Simulation summary

At the HSE06 (partly with r²SCAN force constants) + T-matrix and Boltzmann transport level, Rh on Si's site in beta-Si3N4 in P63/m (charge +1, no free-carrier scattering, 1e20 defects/cm³, averaged over directions) (remark: the same calculation in r2SCAN missed its lab check on dopants that give free carriers; the defect's scattering is probably a little low; may not be converged in the phonon mesh; this method makes the pure crystal's conductivity far too high) shows a defect-induced thermal resistivity at room temperature of 11 m K/kW.